{"formula": "trigonal Hf3ScC2S2", "sg": "P3m1", "xc": "r²SCAN", "formation energy [eV atom⁻¹]": -1.6}